First-principles data

compound & space group & system & functional & result \\
\hline
HfIr5Al4 & P4/mmm & Ag substituting for Ir (13-fold site), 1 in 20 & DFT-r2SCAN & substitution energy E$_{sub}$ 2.26 eV \\
Hg$_2$Sn$_4$SeS$_2$Te$_3$ & Pm & - & DFT-r2SCAN & average electron effective mass 0.16 mₑ \\